DFT results

Formula  Case  Theory  Remark  Segregation energy from a substitutional site in bulk Cu (negative if bound) [eV]
Ti in the Σ5 (001) twist grain boundary of FCC Cu  Cu-site substitution at the site of greatest compression, GB area per solute 0.64 nm²  r2SCAN  this method missed its lab check  0.04